At the HSE06 ΔSCF on r²SCAN+rVV10 geometries level, a surface Zr atom (bonded to 8 O; 1.6 Å below the adsorbate-free surface's top heavy atom) beside reacted acetylacetone (enol) (split into C5H7O2 (on Zr) and H (on O)) on hydroxylated monoclinic ZrO2(-111), with 4.5 bridging OH per nm² (coverage 0.75 per nm²) (remark: its lab check passed, but had no case like this; its calibration, in a metal, may not carry over; other products may be lower; less sure for a transition metal in a compound) shows a Zr 3d5/2 core-electron binding energy (CEBE) from the adsorbate-free substrate's vacuum level on a scale anchored to one measured line of 186.47 eV. At the HSE06 ΔSCF on r²SCAN+rVV10 geometries level, a Zr atom (in C9H17N2Zr; bonded to 2 N and 5 C, and to O of the surface) of reacted ZrCp(NMe2)3 (split into C9H17N2Zr (on O) and C2H6N (on Si)) on dehydrated amorphous SiO2 surface exposing strained silicon atoms and bearing 1.4 free OH groups per square nanometer (θ = 0.69 nm⁻²) (remark: its lab check passed, but had no case like this; one small patch, and a learned potential made the glass; the surface is metastable, as it has a lower form; its calibration, in a metal, may not carry over; other products may be lower; less sure for a transition metal in a compound) shows a Zr 3d5/2 core-electron binding energy (CEBE) from the adsorbate-free substrate's vacuum level on a scale anchored to one measured line of 185.98 eV. According to r²SCAN ΔSCF on r²SCAN+rVV10 geometries, a Zr atom (bonded to 4 N, and to O of the surface) of intact adsorbed Zr(NEtMe)4 on hydroxylated α-Al2O3 (0001) facet with bridge-bonded OH at a surface concentration of 15.3/nm² (θ = 0.73 nm⁻²) (remark: its lab check passed, but had no case like this; its calibration, in a metal, may not carry over; less sure for a transition metal in a compound) has a Zr 3d5/2 core-electron binding energy (CEBE) from the adsorbate-free substrate's vacuum level on a scale anchored to one measured line of 184.79 eV. At the HSE06 ΔSCF on r²SCAN+rVV10 geometries level, a Zr atom (in C6H18N3Zr; bonded to 3 N, and to Si of the surface) of the adsorbed product of the step Si-H* + Zr(NMe2)4 → Si-Zr(NMe2)3* + HNMe2 on Si(100)-(2×1) with the dangling bond of every dimer atom saturated by one H (θ = 0.85 nm⁻²) (remark: its lab check passed, but had no case like this; its calibration, in a metal, may not carry over; the product may have lower forms; less sure for a transition metal in a compound) shows a Zr 3d5/2 core-electron binding energy (CEBE) from the adsorbate-free substrate's vacuum level on a scale anchored to one measured line of 185.04 eV.